DFT results

Formula & Space group & System & Functional & Remark & Result \\
\hline
Ba₄As₂ClBr & P2/m & - & DFT-r2SCAN & - & density 4.455 g/cm3; mean nearest-neighbour distance 3.299 Å; length of lattice vector a 8.187 Å; unit-cell parameter b 4.767 Å; cell parameter along the c axis 8.258 Å; lattice angle β of the conventional cell 109.6 degrees \\
PbSi₃ & Fmm2 & using the SnSi₃ cell parameters & DFT-HSE06 & doubtful & calculated minimum direct band gap 0.591 eV \\
TiCu₂Ge & P4/mmm & - & DFT-PBEsol & without LO-TO splitting & maximum zone-center phonon frequency (no LO-TO splitting) 310 1/cm \\
Ca₂MgZn₃ & R-3m & - & AM05 & - & V/N 20 A^3/atom \\
Nb₂S₃O & Pm & - & DFT-r2SCAN & - & electronic DOS in a window of about ±0.4 eV centered on the Fermi energy 0.426 states/eV per atom \\
Rb₂BeO₂ & Ibam & - & BEEF-vdW & - & Voigt–Reuss–Hill shear modulus 10.11 GPa; E_VRH 26.58 GPa; ν_VRH 0.315; isotropic aggregate VP 3.131 km s⁻¹; polycrystalline transverse sound velocity 1.628 km s⁻¹ \\
Mn2N & P63/mmc & - & vdW-DF & - & V/N 9 A^3/atom \\
Mg2AgZn2Hg & C2/m & +1.5% biaxial strain in the (001) plane & DFT-PBEsol & doubtful & strain energy 3.905 meV per atom \\